Relaxed structures from a DFT study of Nb on Ge's site in Ge4SeS3 (P-1)

They can include metastable forms and reference structures, such as a clean host or a free molecule. Learned potentials proposed many of the starting structures, and made any amorphous part.

A periodic cell (Ge31NbS24Se8, charge +3), relaxed in r2SCAN+rVV10 with forces of up to 0.35 eV/Å left:
64
Lattice="2.3529 -11.3034 -0.0003 -11.5463 -0.0593 -0.0006 -3.515 2.8268 -10.6645" pbc="T T T"
Ge -1.364 -7.473 -9.952
Ge -10.284 -4.393 -9.615
Ge -6.896 -7.38 -9.363
S -12.726 -4.969 -9.369
Ge -7.941 -1.745 -9.43
Ge -5.722 0.949 -9.373
Ge -2.199 -1.769 -9.301
Ge -11.489 1.061 -9.292
S -3.588 -7.93 -9.218
Ge -4.496 -4.634 -9.199
S -10.35 -2.061 -9.157
S -9.298 -7.79 -9.061
S -8.079 0.626 -9.043
S -4.529 -2.249 -8.945
S -13.865 0.572 -8.946
S -6.9 -4.974 -8.849
Se -0.761 -7.593 -7.125
Nb -1.125 -4.978 -7.099
S -10.145 -4.878 -7.083
S -5.192 0.631 -6.968
Se -6.332 -7.784 -6.905
S -3.584 -5.171 -6.902
Se -7.491 -2.115 -6.885
S -10.943 0.638 -6.948
Ge -3.781 -7.597 -6.784
Ge -9.793 -7.31 -6.785
Se -1.533 -2.417 -6.838
Ge -10.634 -1.749 -6.737
Ge -4.986 -1.77 -6.573
Ge -8.561 1.004 -6.647
Ge -2.88 1.04 -6.614
Ge -7.49 -4.567 -6.522
Ge -9.872 -9.55 -3.965
Ge -4.128 -9.537 -4.004
Ge -5.325 -3.898 -3.952
Ge -8.833 -1.143 -3.989
Ge -7.708 -6.804 -3.925
Ge -1.963 -6.706 -3.893
Ge -11.124 -3.845 -3.885
Ge -3.109 -1.094 -3.932
S -7.515 -9.208 -3.651
S -1.76 -9.111 -3.69
Se -10.979 -6.386 -3.742
Se -5.197 -6.414 -3.716
S -8.744 -3.543 -3.653
Se -12.129 -0.773 -3.7
Se -6.328 -0.76 -3.734
S -2.972 -3.483 -3.631
S -4.595 -9.193 -1.612
S 1.117 -9.138 -1.575
S -8.104 -6.352 -1.555
S -5.814 -3.538 -1.614
S -9.227 -0.729 -1.596
S -3.492 -0.66 -1.597
S -2.334 -6.313 -1.527
S -0.051 -3.449 -1.51
Ge -6.966 -9.615 -1.334
Ge -1.309 -9.549 -1.324
Ge -4.697 -6.799 -1.257
Ge 1.03 -6.685 -1.285
Ge -8.194 -3.913 -1.289
Ge -2.48 -3.866 -1.27
Ge -11.556 -1.121 -1.283
Ge -5.859 -1.115 -1.227

A periodic cell (Ge31NbS24Se8, charge +1, atomic moments summing to 1.4 μB), relaxed in r2SCAN+rVV10:
64
Lattice="2.3529 -11.3034 -0.0003 -11.5463 -0.0593 -0.0006 -3.515 2.8268 -10.6645" pbc="T T T"
Ge -6.879 -7.436 -9.426
Ge -1.164 -7.232 -9.355
Ge -8.019 -1.771 -9.428
Ge -5.724 1.067 -9.38
Ge -10.371 -4.629 -9.289
Ge -4.468 -4.649 -9.298
Ge -2.231 -1.75 -9.276
Ge -11.514 1 -9.325
S -9.269 -7.878 -9.086
S -3.524 -7.817 -9.083
S -6.876 -5.007 -9.069
S -10.383 -2.214 -9.056
S -4.593 -2.208 -9.089
S -8.111 0.648 -9.084
S -13.892 0.648 -8.963
S -12.719 -4.931 -8.692
S -9.7 -5.046 -6.98
Se -7.499 -2.154 -6.953
S -10.945 0.6 -6.983
S -5.217 0.662 -7.01
Se -6.437 -7.827 -6.932
S -4.056 -5.069 -6.921
Se -0.646 -7.544 -6.849
Se -1.712 -2.167 -6.782
Ge -3.935 -7.451 -6.71
Ge -9.605 -7.433 -6.727
Ge -7.329 -4.674 -6.694
Ge -10.755 -1.786 -6.681
Ge -5.008 -1.749 -6.737
Ge -8.586 0.967 -6.702
Ge -2.906 1.107 -6.605
Nb -1.718 -4.76 -6.146
Ge -3.005 -1.087 -4.168
Ge -5.368 -3.917 -4.113
Ge -9.879 -9.555 -3.975
Ge -4.215 -9.476 -4.002
Ge -7.679 -6.817 -3.967
Ge -1.781 -6.685 -3.952
Ge -11.058 -4.006 -4.046
Ge -8.869 -1.11 -4.014
S -2.906 -3.582 -3.941
S -1.811 -9.031 -3.76
Se -5.177 -6.413 -3.753
S -8.745 -3.546 -3.751
Se -12.081 -0.779 -3.762
Se -6.358 -0.703 -3.784
S -7.519 -9.205 -3.664
Se -10.855 -6.485 -3.659
S -2.314 -6.274 -1.689
S -5.76 -3.527 -1.716
S -0.008 -3.524 -1.726
S -3.475 -0.66 -1.748
S -4.619 -9.171 -1.605
S 1.168 -9.182 -1.579
S -8.038 -6.365 -1.578
S -9.242 -0.726 -1.621
Ge -2.393 -3.871 -1.51
Ge -1.231 -9.563 -1.36
Ge -8.155 -3.927 -1.363
Ge -7.011 -9.61 -1.29
Ge -4.71 -6.757 -1.263
Ge -11.613 -1.151 -1.284
Ge -5.827 -1.109 -1.319
Ge -10.398 -6.827 -1.167

A periodic cell (Ge31NbS24Se8, charge -1), relaxed in r2SCAN+rVV10 with forces of up to 0.16 eV/Å left:
64
Lattice="2.3529 -11.3034 -0.0003 -11.5463 -0.0593 -0.0006 -3.515 2.8268 -10.6645" pbc="T T T"
Ge -6.83 -7.455 -9.419
Ge -8.003 -1.797 -9.394
Ge -5.68 1.092 -9.354
Ge -1.099 -7.158 -9.253
Ge -4.4 -4.67 -9.281
Ge -11.502 1.005 -9.347
Ge -10.343 -4.643 -9.228
Ge -2.198 -1.74 -9.234
S -9.23 -7.884 -9.088
S -6.807 -5.03 -9.088
S -4.562 -2.209 -9.085
S -8.079 0.634 -9.08
S -3.463 -7.795 -9.045
S -10.36 -2.229 -9.002
S -13.879 0.678 -8.999
S -12.647 -4.889 -8.499
S -9.57 -5.092 -6.971
S -10.921 0.62 -7.006
S -5.174 0.659 -6.996
Se -6.4 -7.83 -6.934
S -4.037 -5.038 -6.898
Se -7.455 -2.179 -6.93
Se -0.59 -7.602 -6.804
Ge -9.529 -7.466 -6.708
Ge -3.859 -7.365 -6.656
Ge -7.215 -4.711 -6.688
Se -1.735 -2.035 -6.721
Ge -4.964 -1.755 -6.734
Ge -8.564 0.968 -6.708
Ge -10.781 -1.778 -6.628
Ge -2.841 1.103 -6.613
Nb -1.761 -4.546 -5.935
Ge -11.336 -4.192 -4.266
Ge -5.525 -3.883 -4.07
Ge -3.098 -1.035 -4.09
Ge -4.166 -9.46 -4.001
Ge -1.755 -6.558 -4.014
Ge -8.929 -1.173 -4.003
Ge -9.931 -9.542 -3.943
Ge -7.717 -6.796 -3.948
S -3.045 -3.513 -3.92
Se -5.203 -6.388 -3.761
S -8.832 -3.56 -3.766
Se -12.13 -0.778 -3.753
Se -6.388 -0.704 -3.776
S -7.551 -9.197 -3.666
S -1.795 -9.026 -3.73
Se -10.812 -6.572 -3.617
S -0.112 -3.561 -1.868
S -2.321 -6.233 -1.725
S -5.861 -3.523 -1.679
S -3.512 -0.671 -1.677
S -4.624 -9.169 -1.612
S -8.028 -6.364 -1.562
S -9.275 -0.739 -1.612
S 1.172 -9.23 -1.538
Ge -2.455 -3.846 -1.513
Ge -1.248 -9.545 -1.359
Ge -8.284 -3.918 -1.42
Ge -7.029 -9.607 -1.306
Ge -4.704 -6.744 -1.292
Ge -11.657 -1.218 -1.308
Ge -5.887 -1.107 -1.312
Ge -10.391 -6.855 -1.144

A periodic cell (Ge31NbS24Se8, charge -1, atomic moments summing to 1.4 μB), relaxed in r2SCAN+rVV10 with forces of up to 0.11 eV/Å left:
64
Lattice="2.3529 -11.3034 -0.0003 -11.5463 -0.0593 -0.0006 -3.515 2.8268 -10.6645" pbc="T T T"
Ge -6.796 -7.447 -9.435
Ge -8.025 -1.803 -9.416
Ge -11.439 0.981 -9.383
Ge -5.666 1.08 -9.37
Ge -1.078 -7.215 -9.281
Ge -4.416 -4.671 -9.265
Ge -13.706 -1.887 -9.33
Ge -10.429 -4.671 -9.211
S -9.179 -7.896 -9.124
S -6.833 -5.029 -9.093
S -4.563 -2.228 -9.108
S -13.818 0.567 -9.101
S -8.068 0.632 -9.097
S -3.432 -7.809 -9.04
S -10.393 -2.231 -9.035
S -12.684 -4.983 -8.454
S -9.64 -5.104 -6.973
Se -7.476 -2.184 -6.95
S -10.906 0.626 -7.029
S -5.127 0.635 -7.039
Se -6.351 -7.834 -6.95
Se -0.502 -7.818 -6.911
S -4.086 -5.008 -6.868
Se -1.74 -2.012 -6.821
Ge -4.973 -1.766 -6.769
Ge -9.519 -7.513 -6.747
Ge -7.282 -4.717 -6.7
Ge -10.793 -1.777 -6.673
Ge -8.541 0.965 -6.726
Ge -2.732 0.964 -6.718
Ge -3.831 -7.368 -6.644
Nb -1.852 -4.451 -5.85
Ge -1.781 -6.52 -4.09
Ge -11.307 -4.139 -4.101
Ge -5.487 -3.863 -4.052
Ge -9.924 -9.55 -3.994
Ge -4.138 -9.458 -4.02
Ge -7.708 -6.783 -3.979
Ge -8.929 -1.16 -4.01
Ge -3.144 -0.96 -4.035
Se -5.184 -6.376 -3.76
S -3.061 -3.432 -3.811
Se -12.148 -0.783 -3.766
Se -6.392 -0.709 -3.785
S -7.546 -9.19 -3.708
S -1.779 -9.041 -3.741
Se -10.808 -6.555 -3.721
S -8.83 -3.557 -3.75
S -2.309 -6.237 -1.764
S -0.116 -3.555 -1.777
S -5.864 -3.521 -1.668
S -3.518 -0.64 -1.653
S -4.613 -9.172 -1.635
S 1.164 -9.198 -1.6
S -8.038 -6.364 -1.588
S -9.273 -0.719 -1.63
Ge -1.259 -9.495 -1.386
Ge -8.269 -3.927 -1.4
Ge -2.477 -3.867 -1.421
Ge -7.025 -9.579 -1.342
Ge -4.681 -6.754 -1.298
Ge -11.647 -1.175 -1.304
Ge -5.895 -1.092 -1.312
Ge -10.41 -6.836 -1.229

A periodic cell (Ge31NbS24Se8, charge -3), relaxed in r2SCAN+rVV10 with forces of up to 0.29 eV/Å left:
64
Lattice="2.3529 -11.3034 -0.0003 -11.5463 -0.0593 -0.0006 -3.515 2.8268 -10.6645" pbc="T T T"
Ge -6.777 -7.449 -9.45
Ge -13.612 -1.883 -9.375
Ge -7.961 -1.839 -9.43
Ge -11.416 0.994 -9.395
Ge -5.604 1.059 -9.369
Ge -1.062 -7.184 -9.261
Ge -4.368 -4.689 -9.279
Ge -10.453 -4.668 -9.173
S -9.165 -7.886 -9.122
S -6.812 -5.04 -9.118
S -4.481 -2.257 -9.114
S -13.782 0.561 -9.111
S -8.01 0.599 -9.104
S -3.395 -7.821 -9.025
S -10.357 -2.232 -9.016
S -12.719 -4.949 -8.375
Se -6.325 -7.857 -6.963
S -9.607 -5.103 -6.97
Se -7.421 -2.205 -6.958
S -10.86 0.627 -7.042
S -5.071 0.601 -7.035
Se -0.475 -7.853 -6.921
S -4.153 -5.021 -6.861
Se -1.698 -1.951 -6.816
Ge -4.897 -1.809 -6.772
Ge -9.507 -7.508 -6.742
Ge -7.234 -4.737 -6.702
Ge -10.743 -1.784 -6.658
Ge -8.5 0.949 -6.739
Ge -2.681 0.926 -6.691
Ge -3.795 -7.366 -6.611
Nb -1.943 -4.344 -5.867
Ge -1.737 -6.271 -4.243
Ge -11.522 -4.144 -4.239
Ge -9.965 -9.505 -3.962
Ge -4.052 -9.48 -4.003
Ge -7.727 -6.749 -3.959
Ge -5.564 -3.82 -4.012
Ge -8.947 -1.172 -3.968
Ge -3.225 -0.918 -4.017
S -3.141 -3.356 -3.93
Se -5.22 -6.359 -3.762
Se -12.202 -0.727 -3.764
Se -6.396 -0.737 -3.764
S -7.564 -9.161 -3.694
S -1.744 -9.147 -3.707
Se -10.832 -6.494 -3.68
S -8.848 -3.505 -3.685
S -2.346 -6.172 -1.844
S -0.221 -3.514 -1.827
S -4.605 -9.165 -1.633
S 1.146 -9.169 -1.576
S -8.078 -6.329 -1.572
S -5.857 -3.54 -1.637
S -9.309 -0.687 -1.604
S -3.524 -0.671 -1.61
Ge -2.564 -3.825 -1.466
Ge -1.291 -9.507 -1.409
Ge -8.325 -3.891 -1.387
Ge -7.034 -9.55 -1.344
Ge -4.663 -6.736 -1.324
Ge -5.891 -1.124 -1.292
Ge -0.163 -1.107 -1.316
Ge -10.469 -6.776 -1.205

A periodic cell (Ge31NbS24Se8, charge -2, atomic moments summing to 0.7 μB), relaxed in r2SCAN+rVV10 with forces of up to 0.22 eV/Å left:
64
Lattice="2.3529 -11.3034 -0.0003 -11.5463 -0.0593 -0.0006 -3.515 2.8268 -10.6645" pbc="T T T"
Ge -6.8 -7.441 -9.447
Ge -7.978 -1.828 -9.427
Ge -11.43 0.998 -9.39
Ge -5.624 1.057 -9.381
Ge -1.09 -7.155 -9.278
Ge -4.385 -4.683 -9.268
Ge -13.651 -1.89 -9.321
Ge -10.45 -4.65 -9.203
S -9.18 -7.883 -9.115
S -3.426 -7.819 -9.06
S -6.828 -5.029 -9.113
S -4.507 -2.251 -9.083
S -13.801 0.582 -9.108
S -8.024 0.611 -9.108
S -10.365 -2.219 -9.029
S -12.729 -4.921 -8.421
Se -6.337 -7.849 -6.96
S -9.631 -5.081 -6.983
Se -7.443 -2.19 -6.955
S -10.862 0.631 -7.038
S -5.09 0.617 -7.039
Se -0.523 -7.801 -6.924
S -4.123 -5.042 -6.872
Se -1.695 -1.934 -6.803
Ge -9.548 -7.48 -6.741
Ge -3.823 -7.405 -6.664
Ge -7.265 -4.726 -6.72
Ge -10.732 -1.765 -6.671
Ge -4.93 -1.789 -6.743
Ge -8.506 0.955 -6.74
Ge -2.708 0.984 -6.72
Nb -1.945 -4.331 -5.835
Ge -1.71 -6.319 -4.192
Ge -11.471 -4.183 -4.22
Ge -9.932 -9.536 -3.973
Ge -4.046 -9.484 -4.016
Ge -7.699 -6.785 -3.964
Ge -5.558 -3.827 -4.014
Ge -8.928 -1.183 -3.991
Ge -3.224 -0.9 -4.005
S -3.156 -3.357 -3.862
Se -5.209 -6.364 -3.755
Se -12.192 -0.749 -3.762
Se -6.389 -0.734 -3.763
S -7.541 -9.187 -3.696
S -1.725 -9.156 -3.723
Se -10.83 -6.514 -3.7
S -8.809 -3.532 -3.728
S -2.318 -6.187 -1.812
S -0.186 -3.52 -1.799
S -4.591 -9.171 -1.64
S 1.156 -9.17 -1.589
S -8.075 -6.344 -1.58
S -5.873 -3.529 -1.628
S -9.283 -0.709 -1.621
S -3.52 -0.669 -1.605
Ge -1.281 -9.509 -1.411
Ge -8.302 -3.896 -1.416
Ge -2.517 -3.835 -1.423
Ge -7.011 -9.575 -1.343
Ge -4.645 -6.747 -1.311
Ge -5.896 -1.103 -1.284
Ge -0.131 -1.113 -1.312
Ge -10.442 -6.81 -1.203

A periodic cell (Ge31NbS24Se8, atomic moments summing to 2 μB), relaxed in r2SCAN+rVV10:
64
Lattice="2.3529 -11.3034 -0.0003 -11.5463 -0.0593 -0.0006 -3.515 2.8268 -10.6645" pbc="T T T"
Ge -6.817 -7.433 -9.438
Ge -8.024 -1.798 -9.426
Ge -11.444 0.991 -9.38
Ge -5.675 1.07 -9.372
Ge -1.09 -7.227 -9.297
Ge -4.432 -4.66 -9.255
Ge -13.712 -1.876 -9.334
Ge -10.427 -4.664 -9.231
S -9.198 -7.886 -9.117
S -3.451 -7.812 -9.052
S -6.856 -5.02 -9.076
S -10.397 -2.22 -9.058
S -4.563 -2.227 -9.106
S -13.822 0.573 -9.092
S -8.072 0.635 -9.105
S -12.698 -4.988 -8.506
Se -6.359 -7.834 -6.95
S -9.678 -5.08 -6.972
Se -7.485 -2.173 -6.958
S -10.902 0.629 -7.025
S -5.134 0.636 -7.04
Se -0.53 -7.811 -6.909
S -4.091 -5.009 -6.871
Se -1.729 -2.027 -6.826
Ge -4.983 -1.764 -6.766
Ge -9.556 -7.492 -6.748
Ge -3.863 -7.392 -6.688
Ge -7.317 -4.702 -6.698
Ge -10.777 -1.765 -6.706
Ge -8.538 0.965 -6.735
Ge -2.749 0.969 -6.717
Nb -1.824 -4.474 -5.915
Ge -11.155 -4.042 -4.059
Ge -5.436 -3.891 -4.079
Ge -3.103 -1.005 -4.069
Ge -9.892 -9.555 -4.004
Ge -4.192 -9.473 -4.014
Ge -7.686 -6.808 -3.986
Ge -1.811 -6.676 -4.028
Ge -8.925 -1.097 -4.017
S -1.807 -9.057 -3.753
S -8.841 -3.528 -3.763
S -3.012 -3.477 -3.828
Se -12.132 -0.774 -3.757
Se -6.393 -0.711 -3.79
S -7.528 -9.198 -3.683
Se -10.874 -6.499 -3.687
Se -5.186 -6.395 -3.75
S -2.316 -6.274 -1.714
S -5.851 -3.521 -1.693
S -0.076 -3.526 -1.743
S -3.516 -0.632 -1.684
S -4.612 -9.175 -1.621
S 1.163 -9.184 -1.615
S -8.061 -6.355 -1.594
S -9.263 -0.715 -1.627
Ge -1.246 -9.511 -1.365
Ge -8.242 -3.93 -1.367
Ge -2.44 -3.884 -1.426
Ge -7.013 -9.588 -1.301
Ge -4.69 -6.759 -1.266
Ge -11.635 -1.146 -1.277
Ge -5.886 -1.095 -1.314
Ge -10.416 -6.833 -1.195

A periodic cell (Ge31NbS24Se8, charge +2, atomic moments summing to 0.7 μB), relaxed in r2SCAN+rVV10 with forces of up to 0.14 eV/Å left:
64
Lattice="2.3529 -11.3034 -0.0003 -11.5463 -0.0593 -0.0006 -3.515 2.8268 -10.6645" pbc="T T T"
Ge -1.306 -7.423 -9.847
Ge -10.314 -4.489 -9.541
Ge -6.85 -7.398 -9.377
Ge -7.973 -1.767 -9.43
Ge -5.717 0.973 -9.38
S -12.755 -4.956 -9.291
Ge -2.195 -1.767 -9.281
Ge -11.467 1.014 -9.306
S -3.542 -7.908 -9.178
Ge -4.506 -4.631 -9.211
S -9.224 -7.854 -9.083
S -10.362 -2.138 -9.128
S -8.085 0.626 -9.065
S -4.557 -2.233 -8.996
S -13.861 0.586 -8.981
S -6.92 -4.979 -8.906
Se -0.653 -7.607 -7.132
S -10.09 -4.992 -7.087
Nb -1.191 -4.942 -6.989
S -10.924 0.623 -6.962
S -5.196 0.632 -6.988
Se -6.324 -7.801 -6.914
S -3.676 -5.14 -6.935
Se -7.504 -2.118 -6.902
Ge -9.701 -7.398 -6.779
Se -1.579 -2.349 -6.824
Ge -3.787 -7.537 -6.749
Ge -10.685 -1.768 -6.71
Ge -8.546 0.989 -6.672
Ge -7.548 -4.592 -6.583
Ge -4.982 -1.775 -6.631
Ge -2.882 1.074 -6.646
Ge -9.871 -9.555 -3.958
Ge -4.146 -9.522 -4.003
Ge -5.331 -3.88 -3.965
Ge -8.844 -1.126 -3.992
Ge -7.686 -6.797 -3.936
Ge -1.919 -6.702 -3.93
Ge -11.123 -3.882 -3.931
Ge -3.109 -1.082 -3.94
S -7.515 -9.201 -3.651
S -1.77 -9.093 -3.707
Se -10.938 -6.413 -3.746
Se -5.173 -6.4 -3.721
S -8.765 -3.535 -3.673
Se -12.129 -0.781 -3.7
Se -6.334 -0.745 -3.731
S -2.977 -3.472 -3.629
S -4.592 -9.195 -1.608
S 1.129 -9.143 -1.564
S -8.089 -6.348 -1.56
S -2.31 -6.302 -1.572
S -5.821 -3.535 -1.612
S -0.041 -3.46 -1.563
S -9.22 -0.719 -1.595
S -3.493 -0.64 -1.593
Ge -6.964 -9.604 -1.319
Ge -1.296 -9.525 -1.321
Ge -10.489 -6.756 -1.27
Ge -4.676 -6.785 -1.259
Ge -8.201 -3.918 -1.293
Ge -2.454 -3.867 -1.282
Ge -11.558 -1.121 -1.272
Ge -5.862 -1.109 -1.231

A periodic cell (Ge31NbS24Se8, charge +3), relaxed in r2SCAN+rVV10 with forces of up to 0.13 eV/Å left:
64
Lattice="2.3529 -11.3034 -0.0003 -11.5463 -0.0593 -0.0006 -3.515 2.8268 -10.6645" pbc="T T T"
Nb -12.368 -7.544 -9.744
Ge -7.006 -7.259 -9.687
Ge -2.403 -1.642 -9.575
Ge -4.602 -4.534 -9.542
Ge -8.019 -1.767 -9.404
Ge -11.627 1.093 -9.376
S -3.179 -8.036 -9.265
Ge -10.054 -4.562 -9.327
Ge -5.696 0.813 -9.325
S -9.684 -7.789 -9.173
S -12.453 -5.201 -9.241
S -6.95 -4.939 -9.111
S -10.375 -2.192 -9.087
S -4.69 -2.164 -9.099
S -8.094 0.625 -9.08
S -14.043 0.829 -9.116
Se -6.402 -7.767 -7.187
S -3.91 -5.072 -7.206
Se -0.75 -7.669 -7.073
Se -1.801 -2.085 -7.093
S -9.758 -5 -6.951
S -11.033 0.696 -7.049
Ge -3.841 -7.441 -6.919
Se -7.52 -2.17 -6.897
S -5.224 0.618 -6.942
Ge -1.603 -4.629 -6.84
Ge -10.858 -1.713 -6.761
Ge -8.649 1.055 -6.754
Ge -9.759 -7.391 -6.744
Ge -7.357 -4.696 -6.664
Ge -5.013 -1.798 -6.66
Ge -2.891 1.088 -6.686
Ge -8.725 -1.224 -4.158
Ge -5.3 -3.878 -3.999
Ge -3.077 -1.089 -3.966
Ge -4.048 -9.541 -3.858
Ge -7.713 -6.743 -3.915
Ge -11.062 -3.931 -3.89
Ge -9.945 -9.514 -3.763
Ge -1.89 -6.794 -3.788
Se -5.192 -6.406 -3.774
S -8.678 -3.608 -3.663
S -2.918 -3.493 -3.7
Se -6.251 -0.762 -3.72
Se -12.101 -0.72 -3.661
S -7.576 -9.173 -3.575
Se -10.96 -6.424 -3.434
S -1.734 -9.148 -3.307
S -9.138 -0.773 -1.713
S -5.745 -3.571 -1.603
S -3.41 -0.785 -1.563
S -4.752 -9.167 -1.487
S -7.999 -6.357 -1.528
S -2.391 -6.254 -1.513
S -0.036 -3.357 -1.496
Ge -7.026 -9.749 -1.358
S 1.288 -9.257 -1.268
Ge -4.788 -6.657 -1.253
Ge -8.131 -3.923 -1.289
Ge -2.51 -3.802 -1.311
Ge -11.441 -1.079 -1.298
Ge -5.808 -1.182 -1.225
Ge -1.135 -9.775 -0.958
Ge -10.281 -6.834 -0.948

A periodic cell (Ge31NbS24Se8, charge +1, atomic moments summing to 1.4 μB), relaxed in r2SCAN+rVV10 with forces of up to 0.13 eV/Å left:
64
Lattice="2.3529 -11.3034 -0.0003 -11.5463 -0.0593 -0.0006 -3.515 2.8268 -10.6645" pbc="T T T"
Nb -12.662 -7.626 -9.884
Ge -2.439 -1.563 -9.624
Ge -6.789 -7.445 -9.396
Ge -10.235 -4.655 -9.387
Ge -4.529 -4.598 -9.393
Ge -8.051 -1.796 -9.42
Ge -5.763 0.986 -9.354
S -12.613 -5.118 -9.259
Ge -11.51 1.066 -9.342
S -13.997 1.015 -9.17
S -3.472 -7.941 -9.135
S -6.887 -5.03 -9.068
S -10.4 -2.242 -9.11
S -4.706 -2.176 -9.109
S -8.157 0.606 -9.072
S -9.148 -7.859 -9.047
Se -0.626 -7.628 -7.2
S -3.939 -5.032 -7.063
Se -1.831 -2.019 -7.126
S -9.74 -5.04 -7.011
S -11.001 0.621 -6.994
S -5.225 0.657 -6.993
Se -6.31 -7.832 -6.91
Ge -1.599 -4.576 -6.881
Se -7.527 -2.182 -6.928
Ge -3.769 -7.447 -6.756
Ge -10.883 -1.786 -6.777
Ge -9.686 -7.422 -6.701
Ge -7.364 -4.705 -6.695
Ge -5.009 -1.745 -6.704
Ge -8.611 0.947 -6.711
Ge -2.876 1.178 -6.748
Ge -8.773 -1.235 -4.117
Ge -5.32 -3.879 -3.988
Ge -3.119 -1.068 -3.957
Ge -4.123 -9.517 -3.92
Ge -7.679 -6.801 -3.905
Ge -1.889 -6.722 -3.869
Ge -11.062 -3.961 -3.921
Ge -9.881 -9.517 -3.78
Se -5.165 -6.404 -3.727
S -8.69 -3.624 -3.678
S -2.948 -3.466 -3.681
Se -6.295 -0.753 -3.74
Se -12.123 -0.729 -3.687
S -1.757 -9.115 -3.556
S -7.518 -9.208 -3.521
Se -10.936 -6.443 -3.514
S -9.148 -0.81 -1.709
S -5.769 -3.547 -1.601
S -3.482 -0.691 -1.576
S -4.66 -9.212 -1.53
S -7.986 -6.364 -1.531
S -2.341 -6.265 -1.537
S -0.058 -3.364 -1.502
S 1.215 -9.225 -1.329
Ge -8.148 -3.935 -1.295
Ge -2.508 -3.83 -1.294
Ge -11.481 -1.078 -1.323
Ge -6.968 -9.761 -1.242
Ge -1.261 -9.611 -1.16
Ge -4.718 -6.745 -1.215
Ge -5.856 -1.143 -1.23
Ge -10.285 -6.802 -0.959

A periodic cell (Ge31NbS24Se8, charge -1, atomic moments summing to 1.4 μB), relaxed in r2SCAN+rVV10 with forces of up to 0.13 eV/Å left:
64
Lattice="2.3529 -11.3034 -0.0003 -11.5463 -0.0593 -0.0006 -3.515 2.8268 -10.6645" pbc="T T T"
Nb -1.337 -7.179 -10.121
Ge -5.696 1.068 -9.464
Ge -6.781 -7.479 -9.412
Ge -10.323 -4.615 -9.441
Ge -13.717 -1.875 -9.388
Ge -8.005 -1.793 -9.424
Ge -4.491 -4.644 -9.336
Ge -11.345 0.927 -9.302
S -3.564 -7.871 -9.17
S -12.693 -4.905 -9.178
S -9.114 -7.944 -9.082
S -6.882 -5.046 -9.058
S -10.374 -2.187 -9.071
S -4.571 -2.221 -9.069
S -13.744 0.528 -9.094
S -8.099 0.604 -9.085
Se -0.599 -7.746 -7.505
S -9.777 -5.066 -7.079
S -5.128 0.647 -7.09
S -3.936 -5.066 -7.003
Se -6.296 -7.846 -6.897
Se -7.491 -2.175 -6.923
Se -1.717 -2.14 -6.883
S -10.877 0.568 -6.931
Ge -9.735 -7.473 -6.804
Ge -3.761 -7.482 -6.769
Ge -1.55 -4.695 -6.764
Ge -2.774 1.126 -6.817
Ge -7.414 -4.719 -6.715
Ge -10.736 -1.841 -6.7
Ge -4.965 -1.739 -6.722
Ge -8.492 0.941 -6.713
Ge -8.817 -1.162 -4.001
Ge -9.959 -9.499 -3.87
Ge -4.204 -9.489 -3.889
Ge -7.72 -6.808 -3.866
Ge -1.962 -6.7 -3.926
Ge -5.304 -3.873 -3.927
Ge -11.13 -3.84 -3.889
Ge -3.051 -1.067 -3.905
Se -10.975 -6.398 -3.769
Se -6.318 -0.732 -3.753
S -1.808 -9.106 -3.672
Se -5.197 -6.409 -3.696
S -8.713 -3.557 -3.664
S -2.927 -3.474 -3.613
Se -12.101 -0.686 -3.52
S -7.621 -9.204 -3.439
S -2.307 -6.329 -1.56
S -5.797 -3.524 -1.578
S -9.107 -0.814 -1.595
S -3.517 -0.627 -1.57
S -4.647 -9.202 -1.533
S 1.006 -9.028 -1.493
S -8.133 -6.321 -1.54
S 0 -3.506 -1.535
Ge -1.417 -9.502 -1.292
Ge -8.2 -3.895 -1.297
Ge -2.359 -3.887 -1.25
Ge -4.695 -6.822 -1.198
Ge 0.996 -6.541 -1.249
Ge -5.881 -1.1 -1.248
Ge -7.246 -9.837 -1.125
Ge -11.444 -0.879 -1.089

A periodic cell (Ge31NbS24Se8, charge -3), relaxed in r2SCAN+rVV10 with forces of up to 0.17 eV/Å left:
64
Lattice="2.3529 -11.3034 -0.0003 -11.5463 -0.0593 -0.0006 -3.515 2.8268 -10.6645" pbc="T T T"
Nb -1.356 -7.13 -10.085
Ge -5.649 1.092 -9.492
Ge -6.69 -7.521 -9.384
Ge -10.325 -4.682 -9.447
Ge -13.664 -1.936 -9.396
Ge -7.992 -1.808 -9.423
Ge -4.446 -4.687 -9.308
Ge -11.293 0.88 -9.297
S -3.583 -7.875 -9.158
S -12.684 -4.856 -9.172
S -4.527 -2.251 -9.058
S -10.346 -2.211 -9.061
S -13.69 0.479 -9.091
S -8.073 0.584 -9.084
S -9.022 -7.999 -9.044
S -6.839 -5.084 -9.031
Se -0.59 -7.759 -7.538
S -9.739 -5.09 -7.076
S -5.087 0.629 -7.108
S -3.881 -5.103 -6.979
Se -7.453 -2.205 -6.925
Se -1.685 -2.169 -6.864
S -10.841 0.542 -6.924
Se -6.249 -7.885 -6.848
Ge -9.729 -7.512 -6.808
Ge -2.729 1.117 -6.836
Ge -3.709 -7.531 -6.746
Ge -7.382 -4.75 -6.693
Ge -1.49 -4.718 -6.74
Ge -10.7 -1.862 -6.683
Ge -4.923 -1.751 -6.721
Ge -8.45 0.897 -6.701
Ge -8.872 -1.122 -3.976
Ge -4.228 -9.44 -3.871
Ge -7.75 -6.834 -3.869
Ge -1.969 -6.685 -3.926
Ge -11.197 -3.817 -3.877
Ge -5.349 -3.844 -3.926
Ge -3.041 -1.037 -3.904
Ge -9.985 -9.474 -3.818
Se -10.987 -6.393 -3.777
Se -6.34 -0.697 -3.767
S -1.825 -9.087 -3.674
Se -5.222 -6.379 -3.685
S -8.763 -3.534 -3.668
S -2.971 -3.456 -3.63
Se -12.11 -0.657 -3.485
S -7.671 -9.193 -3.418
S -8.162 -6.295 -1.552
S -2.327 -6.314 -1.563
S -5.833 -3.51 -1.582
S -0.061 -3.521 -1.553
S -9.123 -0.806 -1.6
S -3.546 -0.6 -1.58
S -4.681 -9.186 -1.539
S 0.975 -9.017 -1.373
Ge -1.428 -9.456 -1.289
Ge 0.963 -6.512 -1.262
Ge -8.253 -3.884 -1.309
Ge -2.376 -3.855 -1.273
Ge -5.91 -1.069 -1.27
Ge -4.711 -6.851 -1.203
Ge -7.395 -9.881 -0.963
Ge -11.447 -0.689 -0.978
